{"compound": "RaPbSe₂", "space_group": "Pmm2", "method": "r2SCAN+rVV10", "electron density of states mass [m_e]": 0.43, "effective density of conduction states at 300 K [per cm³]": 7.1e+18, "distance to the next conduction band [eV]": 0.49, "hole mass [m_e]": 0.51, "hole density of states mass [m_e]": 1.1, "effective density of valence states at 300 K [per cm³]": 2.7e+19}